First-principles data

At the r2SCAN-D4/SMD//B3LYP-D4 with 12 explicit outer waters level, C₃H₃N₂⁻ binding to [Cu(H₂O)₄]⁺ in water to give [Cu(C₃H₄N₂)(OH)] with release of 3 H₂O (ligand, in any protonation state: imidazole) (remark: the same calculation in ωB97M-V/SMD missed its lab check; the method's mean absolute error on like measurements is 1.9 log units) shows a log10 of the stability constant at 25 °C of 14.2. According to PBE0-D3(BJ)/SMD//B3LYP-D4 with no outer waters, the aqueous equilibrium [Fe(H2O)6]²⁺ + C3H2O4²⁻ ⇌ [Fe(C3H2O4)(H2O)4] + 2 H2O (ligand, in any protonation state: malonate) (remark: the same calculation in ωB97M-V/SMD missed its lab check; the method's mean absolute error on like measurements is 8.8 log units) has a log10 of the stability constant at 25 °C of 13.0. According to ωB97M-V/SMD//B3LYP-D4 with no outer waters, C₂H₄NO₂⁻ binding to [Ni(C₂H₄NO₂)(H₂O)₄]⁺ in water to give [Ni(C₂H₄NO₂)₂(H₂O)₂] with release of 2 H₂O (ligand, in any protonation state: glycinate) (remark: this method missed its lab check; the method's mean absolute error on like measurements is 8.1 log units) has a log10 of the stability constant at 25 °C of 10.7 and a standard reaction free energy ΔG° at 25 °C of -61.2 kJ/mol. According to ωB97M-V/C-PCM//B3LYP-D4 with no outer waters, the aqueous complexation reaction [In(H₂O)₆]³⁺ + SO₃²⁻ = [In(SO₃)(H₂O)₅]⁺ + H₂O (ligand, in any protonation state: sulfite) (remark: the same calculation in ωB97M-V/SMD missed its lab check) has a log10 of the stability constant at 25 °C of 38.9.